Computed values

Formula	Theory	Remark	log10 k_des (s⁻¹) at 200 °C	log10 k_des (s⁻¹) at 300 °C	log10 k_des (s⁻¹) at 400 °C
TiCpCl3 adsorbed on Si/Ti-terminated Ti5Si3(0001)	detailed balance with unit sticking on RPBE//rev-vdW-DF2	the same calculation in rev-vdW-DF2 missed its lab check on binding energies; the program warned about an electronic state	8.1	9.9	11.0
CH3C(CH3)NCHCH2 adsorbed on the Al-terminated Ni2Al3(10-11) surface	detailed balance with unit sticking on r2SCAN+rVV10//rev-vdW-DF2	the same calculation in rev-vdW-DF2 missed its lab check on binding energies	-11.7	-6.2	-2.3
SiF3CH3 adsorbed on the Co/Si termination of CoSi2(110)	detailed balance with unit sticking on r2SCAN+rVV10//rev-vdW-DF2	the same calculation in rev-vdW-DF2 missed its lab check on binding energies	12.0	12.5	12.8
CH2CHCHCO adsorbed on the Al/Ru termination of RuAl(110)	detailed balance with unit sticking on rev-vdW-DF2	this method missed its lab check on binding energies	-10.3	-5.1	-1.4
AlCl2I adsorbed on Al-terminated D023-ZrAl3(110)	detailed balance with unit sticking on r2SCAN+rVV10//rev-vdW-DF2	the same calculation in rev-vdW-DF2 missed its lab check on binding energies	-8.2	-3.8	-0.8